DFT results

CsPbSe3 (P-1) | GGA-PBEsol (remark: doubtful) | static dielectric constant κ 22.7
B2O4SSeY2 (Cm) | GGA-PBEsol | static dielectric constant κ 10.2
CaRb2S4Th (P2/m) | GGA-PBEsol | static dielectric constant κ 10.8
Al2SeSn (I-42d), +3% equibiaxial strain in (110) | r²SCAN (remark: doubtful) | static dielectric constant κ 15.0
BeS2SeTeZn3 (Pmm2) | r²SCAN | static dielectric constant κ 9.4
As2AuCs4Cu (C2/m), at 4 GPa | r²SCAN (remark: doubtful) | static dielectric constant κ 11.3
diamond (C) | DFT-LDA | static dielectric constant κ 5.8 [experiment: static permittivity = 5.5 (diamond, 298 K)]
CuInS4Si (I-4), keeping the CuInSiSe4 lattice | GGA-PBEsol (remark: doubtful) | static dielectric constant κ 11.0
SrZn2F6 (C2/m), +2.4% biaxial strain in the (001) plane | r²SCAN | static dielectric constant κ 7.7
O3Sn2 (P21/c) | GGA-PBEsol | static dielectric constant κ 20.6
O2Se (Ama2) | GGA-PBEsol | static dielectric constant κ 10.7
Mg2KGaS4 (I-42m) | r²SCAN | static dielectric constant κ 7.6
ordered LaSe1.5S0.5 (Imm2) | GGA-PBEsol (remark: doubtful) | static dielectric constant κ 15.9
BeCdO2 (I-42d), at 12 GPa | GGA-PBEsol | static dielectric constant κ 11.1
Cl3H4NPb (R3), at 12 GPa | r²SCAN | static dielectric constant κ 9.1
ordered Rb0.5K0.5LiSe (P4mm), +3% equibiaxial strain in (110) | GGA-PBEsol | static dielectric constant κ 9.4
Be3HgTe4 (P-43m), +3% equibiaxial strain in (110) | DFT-LDA (remark: doubtful) | static dielectric constant κ 11.7
BeCdS3Zn (Cm) | GGA-PBEsol | static dielectric constant κ 9.1
cubic BaZrO3 (Pm-3m) | GGA-PBEsol | static dielectric constant κ 74.1 [experiment: static permittivity = 43 (ceramic, at 1 MHz)]
Cd2Rb2S4Sr (C2/m) | GGA-PBEsol | static dielectric constant κ 10.6
Sr2GaNbO6 (I4/m) | GGA-PBEsol | static dielectric constant κ 31.0
β-TaNO (P21/c) | r²SCAN | static dielectric constant κ 25.2
AlBiO2S (P4mm) | r²SCAN | static dielectric constant κ 27.9
AgO4PZn (I-4), (001) plane strained biaxially by +1.6%, remaining dimensions unchanged | PBEsol+U | static dielectric constant κ 7.4
Cd2CsKPo2S (Cm) | GGA-PBEsol (remark: doubtful) | static dielectric constant κ 12.9
CO3Sr (Imm2) | GGA-PBEsol | static dielectric constant κ 7.8 [experiment: CO3Sr (strontianite, Pnma): static permittivity = 8.85 (at 167 kHz)]
Li2HgSiTe4 (I-42m) | GGA-PBEsol (remark: doubtful) | static dielectric constant κ 12.9
BaO2 (Cmcm), [010] axis strained uniaxially by -3.6% | GGA-PBEsol | static dielectric constant κ 8.5 [experiment: unstrained BaO2 (C11, I4/mmm): static permittivity = 10.7 (at 2 MHz)]
AcAgOSe (P4/nmm), +0.5% equibiaxial strain in (110) | r2SCAN+D3(BJ) | static dielectric constant κ 18.5
N4Sn2Zr (R3m) | GGA-PBEsol (remark: doubtful) | static dielectric constant κ 23.9
Na3VO4 (I-42m) | LDA+U | static dielectric constant κ 5.1
As2BaMgSr (Cmc21), at 1.5 GPa | r²SCAN | static dielectric constant κ 14.6